[ωB97X-D3(BJ)] the reactant complex of the gas-phase ligand exchange SiF(CH3)3 + Al(CH3)3 → Si(CH3)4 + Al(CH3)2F, singlet: d(Al–F) for the bond formed by the reaction = 2.04 Å, MBO(Al–F) for the bond formed during the reaction = 0.29
[RPBE//r2SCAN+rVV10] bare Pt(111), reaction ZnEt2 → ZnEt* + Et* (dissociative adsorption), 1.07 nm² cell (remark: not checked against measurements; its electronic state is in doubt): reaction energy ΔE, separated reactants → product = -1.47 eV, E(product, best site found) − E(separated reactants) = -1.56 eV
[DD-PBE0 on HSE06 geometries] theta-Al2O3, Ga_Al–Vac_Al, charge -2, spin 1/2, on the Al site with 4 O at a mean 1.77 Å and the Al site with 4 O at a mean 1.77 Å, about C1 symmetry, nucleus: Ga with 4 O at 1.82 to 1.88 Å, part of the defect, 6.04 Å from the atom with the most spin: CQ(⁶⁹Ga) = 20.8 MHz, integrated spin magnetization in the atom's Voronoi volume = 0.000 electrons
[HSE06 on r2SCAN geometries] a-InGaZnO (In:Ga:Zn = 1:4:1), Ga atom (bonded to 5 O; to 6 O without the defect; 2.48 Å from the defect) at an O vacancy (charge 0; the missing O was bonded to 3 Ga; nearest metals Ga at 1.5 Å, Ga at 1.7 Å, Ga at 2.5 Å, Ga at 3.3 Å and Ga at 3.5 Å) (remark: such values missed their lab check; a learned potential made the glass): C_Q (e²qQ/h) of ⁷¹Ga = 20.1 MHz
[ωB97X-D3(BJ)] transition structure for formation of SiHClI2 and SiHCl3 via gas-phase ligand exchange of SiH2I2 with SiCl4, singlet path: d(Si–H) of the forming bond = 1.61 Å, Mayer bond order of the forming Si-H bond = 0.53
[RPBE//rev-vdW-DF2] HCl* → Cl* + H* on Cl-precovered Mo(321) (7.2 Cl atoms/nm²), 1.11 nm² cell (remark: the saddle has no imaginary mode on a rigid slab; any barrier to entering the layer is left out; the saddle is mainly another motion than the bond's breaking): apparent activation energy relative to the gas-phase reactant = 0.26 eV
[r2SCAN+rVV10] hydroxyl-covered anatase TiO2(001) with a terminal OH density of 4.7 × 10¹⁴ cm⁻², Si atom (in Cl3Si; bonded to 3 Cl, and to O of the surface) of the adsorbed product of the step O-H* + SiCl4 → O-SiCl3* + HCl, coverage 0.78 per nm² (remark: the real surface's full reconstruction is left out; the product may have lower forms): smallest bond length d(Si–Cl) = 2.02 Å, longest Si–Cl bond length = 2.05 Å, bond length between adsorbate Si and surface O = 1.61 Å, height relative to the topmost heavy atom of the surface before adsorption = 1.6 Å
[DFT (r2SCAN)] polar o-ZrO2 co-doped on the cation sublattice with Y (6.25%) and V (6.25%), stress-free, one quasi-random Zr28Y2V2O64 cell, uniform polarization reversal through the tetragonal structure (remark: not checked against measurements; probably an upper bound): energy barrier to polarisation reversal, ΔEb = 4.5 meV per formula unit
[hybrid DFT (HSE06)] beta-Si3N4, P_Si–Ti_Si, charge 0, spin 1/2, about C1 symmetry, nucleus: Si with 4 N at 1.67 to 1.76 Å, 2.95 Å from the atom with the most spin (remark: the isotropic part lacks core polarization): weakest principal silicon-29 hyperfine coupling = -21.5 MHz, ²⁹Si principal hyperfine coupling constant (intermediate in magnitude) = -22.3 MHz, ²⁹Si principal hyperfine coupling constant of largest magnitude = -24.5 MHz
[r2SCAN on r2SCAN+rVV10 geometries] bare monoclinic ZrO2(-111), C atom (in C4H9S; bonded to 2 H and 2 C; 2.5 Å above the adsorbate-free surface's top heavy atom) of reacted BuSH (split into C4H9S (on Zr) and H (on O)), coverage 0.75 per nm² (remark: other products may be lower): ground-state Bader charge of C = 0.07 e, Bader atomic charge q(C) in the core-hole final state, hole charge counted = -1.03 e, screening electrons gained by the adsorbate with the core hole (Bader count, which overstates charge transfer) = 0.17
[DFT (r2SCAN)] cubic RuSi (Pm-3m, No. 221), isolated [110] nanowire with a diameter of 0.96 nm, made, 24 atoms per repeat, as Ru12Si12 (remark: not checked against measurements): formation energy per atom relative to the parent bulk crystal at 0 K = 0.728 eV per atom, effective surface energy γ_eff at 0 K (excess energy per nominal area) = 2.25 J/m²
[r2SCAN+rVV10] ferroelectric orthorhombic (Pca2_1) Hf0.5Zr0.5O2(111) sandwiched between short-circuited Ir(111) electrodes, 10 cation planes thick, ordered alloy, fcc Ir strained to fit the film, abrupt single-domain model, polarization counted from cubic fluorite, planes counted from the interface that the polarization points away from (remark: not checked against measurements): DOS(EF) of cation plane 1 = 0.053 per eV per cation, DOS(EF) of cation plane 2 = 0.0031 per eV per cation, DOS(EF) of cation plane 3 = 0.00017 per eV per cation, DOS(EF) of cation plane 4 = 1e-05 per eV per cation, DOS(EF) of cation plane 5 = 5.8e-07 per eV per cation, DOS(EF) of cation plane 6 = 5.5e-07 per eV per cation
[DFT (r2SCAN)] Ni2Si (Pnma), B trapped at a vacancy of Ni, the lowest of the inequivalent Ni sites, B next to 8 Ni, one Si atom moved from its own site to a site of Ni: lowest of the three local vibrational mode energies of B (host atoms fixed) = 39 meV, B LVM energy (middle of 3 modes, fixed host) = 46 meV, highest of the three localised-mode energies of boron (frozen host) = 66 meV
[RPBE on r2SCAN+rVV10 geometries] wurtzite-phase AlN (0001) layer between two grounded Ru (0001) contacts, 8 cation planes thick, hcp Ru strained to fit the film, abrupt single-domain model, with 1/3 N removed for each outermost cation at its top interface, polarized away from the top interface (remark: not checked against measurements; sensitive to the k-mesh in the reference capacitor): electron barrier shift ΔΦe at the upper interface (nonstoichiometric minus stoichiometric) = -0.60 eV
[HSE06 on r2SCAN+rVV10 geometries] (Mg, W) co-doped layered hexagonal AlN with 6.25% Mg and 2.08% W on the cation sites, layers held flat, stress-free, one quasi-random Al44Mg3WN48 cell (remark: not checked against measurements): ΔEv relative to wurtzite (anion alignment) = 0.93 eV, lowest unoccupied level relative to that of the wurtzite phase, aligned at the anions = 0.03 eV
[HISS] diamond cubic Si, As_Si–Pt_Si, net spin 1 μB at charge 0 and 2 μB at charge -1 (remark: the spin is unsure; such values missed their lab check): emission bandwidth at 0 K for hole capture by a center of charge -1 = 0.13 eV
[harmonic transition-state theory on RPBE//rev-vdW-DF2] reaction Al(N(CH3)2)2(CH3)* → Al(N(CH3)2)2* + CH3* on Al-terminated D023-ZrAl3(110) (remark: no saddle was found on the path): log10(kf/s⁻¹) at 200 °C = 9.6, log10(kf/s⁻¹) at 300 °C = 10.4, log10(kf/s⁻¹) at 400 °C = 11.0, lg(k_rev/s⁻¹) at 300 °C, site-normalised, unit coverages = 8.9, log10 of the reactive sticking probability at 300 °C = -0.1
[DFT (r2SCAN)] hexagonal GaN, Zn_Ga–Vac_N, net spin 1 μB at charge +1 and 0 μB at charge 0 (remark: one charge is never the lowest (negative U); this method missed its lab check): transition level ε(0/+) measured from the VBM = 0.32 eV, transition level ε(0/+) measured down from the CBM = 2.05 eV
[r2SCAN+rVV10//rev-vdW-DF2] SiH2I2 adsorbed on Si-terminated CoSi2(111) carrying 3.4 preadsorbed C2H5C5H4 per nm², 1.49 nm² cell (remark: the same calculation in rev-vdW-DF2 missed its lab check on clean surfaces; the layer has a lower arrangement that the search missed; the clean surface's cell may differ in width): change in E_ads with respect to the pristine surface (positive = less strongly bound) = 0.03 eV
[PBEsol on r2SCAN geometries] tetragonal Ti2CN (I41/amd, No. 141), Be diffusing interstitially, an ordered alloy (remark: not checked against measurements): Em along [100] = 1.86 eV, 3D migration barrier = 1.99 eV, highest saddle-point energy along the Be diffusion path relative to bulk Be = 5.09 eV
[r2SCAN+rVV10] vacancy of Mo beside O on Se's site in free-standing monolayer 2H-MoSe2 (remark: such values missed their lab check): transition level ε(0/+) measured from the VBM = -0.02 eV, transition level ε(0/+) measured down from the CBM = 1.59 eV, absolute (+1/0) transition level (vacuum level = 0) = -5.60 eV, transition level ε(-/0) measured from the VBM = 0.84 eV, transition level ε(-/0) measured down from the CBM = 0.73 eV, absolute (0/-1) transition level (vacuum level = 0) = -4.74 eV
[B3LYP-D4/C-PCM] H3PO4 attack on a Si(OH)3-OSi(OH)3 cluster representing SiO2 with Si–O bond rupture in aqueous medium, 4 further explicit waters, etchant at 1 mol/L, associative path (remark: this method missed its lab check): G(top) − G(bottom) at 25 °C for the two points that set the ωB97M-V barrier = 60.9 kJ mol⁻¹
[DFT (r2SCAN)] amorphous gallium zinc oxide with an atomic Ga:Zn ratio of 5:1, O atom (bonded to 2 Ga and 1 Zn; 2.72 Å from the defect) at interstitial H (charge -1; as a hydroxyl; nearest metals Ga at 2.4 Å, Ga at 2.5 Å, Ga at 2.6 Å, Ga at 3.1 Å and Ga at 3.2 Å) (remark: not checked against measurements; a learned potential made the glass; metals trap two of the electrons; includes a lasting rearrangement of the glass; without the cell's charged background, about 0.2 eV higher per unit of positive charge; with the core hole its sign may differ): initial-state contribution to the O 1s binding energy shift from the average over O atoms in the defect-free film = 0.00 eV, defect-induced initial-state shift in the O 1s binding energy of the same atom = 0.21 eV
[binary-encounter-Bethe (BEB) theory on G0W0 levels//ωB97X-D3(BJ)] gaseous SiH3(OtBu), name: (tert-butoxy)silane (remark: not checked against measurements): electron ionization (EI) cross-section peak energy = 74 eV
[r2SCAN on r2SCAN+rVV10 geometries] bare NiSi(010), in the setting Pnma, whose b is the shortest axis, I atom (in HfI2; bonded to Hf, and to Ni of the surface; one of 2 alike) of reacted HfI4 (split into HfI2 (on Ni and Si), I (on Ni) and I (on Si)), coverage 0.89 per nm² (remark: the thin slab distorts; the surface is metastable, as it has a lower form; other products may be lower): ground-state Bader charge of I = -0.47 e, Bader atomic charge q(I) in the core-hole final state, hole charge counted = 0.02 e, screening electrons gained by the adsorbate with the core hole (Bader count, which overstates charge transfer) = 0.70, initial-state ΔBE(I 3d5/2) range across like atoms (max − min) = 0.17 eV
[PBEsol on HSE06 geometries] wurtzite AlN, Ga_Al–Ti_Al, charge 0, spin 1/2, about C1 symmetry, nucleus: Al with 4 N at 1.88 to 1.90 Å, 3.0 Å from the atom with the most spin (remark: the isotropic part lacks core polarization): a_iso(²⁷Al) = 11.9 MHz, ²⁷Al anisotropic hyperfine constant b (A∥ = a + 2b) = 0.49 MHz
[PBEsol ΔSCF on r2SCAN+rVV10 geometries] monoclinic HfO2(001) hydroxylated to 7.6 bridged OH groups/nm², C atom (in C9H21O3Ti; bonded to H, O and 2 C; one of 3 alike) of the adsorbed product of the step O-H* + Ti(OiPr)4 → O-Ti(OiPr)3* + iPrOH, coverage 0.95 per nm² (remark: its lab check passed, but had no case like this; the product may have lower forms): BE(C 1s) relative to E_vac of the surface prior to adsorption (single-line experimental calibration) = 291.43 eV
[hybrid DFT (HSE06)] tetragonal SrTiO3, Mo_Ti center, net spin 0 μB at charge +2 and 1 μB at charge +1 (remark: the carrier changes its orbital on the way; depends on the cell's size; may include a distortion of the host itself; from an extrapolated curve; such barriers missed their lab check, and real ones can be far lower): classical electron-capture energy barrier from the crossing of the configuration-coordinate curves, initial charge +2 = 0.01 eV
[rev-vdW-DF2] reaction Ti(CH3)Cl3* → Ti(CH3)Cl2* + Cl* on Al-terminated γ-TiAl(110) precovered with 8.8 Cl per nm², 1.37 nm² cell (remark: this method missed its lab check on clean surfaces' barriers; the surface itself rearranges; counts from the reactant's rearranged layer; the top may be too high, as its layer is in a higher form than the reactant's; the search may have missed a lower arrangement of the layer; may include a further rebuilding of the surface; the layer is metastable; only an estimate, as no saddle converged; it binds differently on the clean surface): TS energy shift, covered minus clean surface, gas-referenced = 4.04 eV
[HSE06 on r2SCAN geometries] amorphous In-Ga-Zn oxide (In:Ga:Zn = 1:1:2), Ga atom (bonded to 4 O at 1.80 to 1.88 Å), defect-free, quenched sample 8 (remark: such values missed their lab check; a learned potential made the glass): C_Q (e²qQ/h) of ⁷¹Ga = -12.3 MHz
[DFT (PBEsol)] α-cristobalite SiO2(101) with 4.9 single silanols per nm², band of the bend of OH bonded to Si (mixed with the Si-O stretch of OH bonded to Si; motion of the slab's own bonds; the higher in wavenumber of 2 such; one mode per cell) at the reacting site after the step O-SiMe3* + [AlMe2(OiPr)]2 → O-Al2Me3(OiPr)2* + SiMe4 (earlier: SiMe3(NMe2) binds at O-H and loses NMe2 as HNMe2), 1.6 nm² cell (remark: such values missed their lab check in r2SCAN+rVV10; the product may have lower forms): harm. freq. = 950 cm^-1
[DFT (PBEsol)] a-InGaZnO4 terminated by OH at an areal density of 6.9 nm⁻², band of the Ga-O stretch of O bonded to Ga and Si (mixed with the Si-O stretch of O bonded to Ga and Si; one mode per cell) at the reacting site before the step O-SiH3* + H2O → O-SiH2(OH)* + H2 (earlier: SiH3(NiPr2) binds at O-H and loses NiPr2 as HNiPr2), 1.2 nm² cell (remark: such values missed their lab check in r2SCAN+rVV10; one small patch, and a learned potential made the glass): harm. freq. = 505 cm^-1